Computed values

At the PBEsol ΔSCF on r2SCAN+rVV10 geometries level, a surface Cu atom (bonded to 9 Cu, and to N of the adsorbate; 0.2 Å above the adsorbate-free surface's top heavy atom) beside intact adsorbed tBuNH2 on bare Cu(111) (coverage 1.14 per nm²) (remark: its lab check passed, but had no case like this) shows a Cu 2p3/2 core-level binding energy relative to EF (calibrated against one experimental peak) of 932.52 eV and a copper 2p3/2 core-electron binding energy shift (ΔCEBE) from the same level in the substrate of -0.29 eV.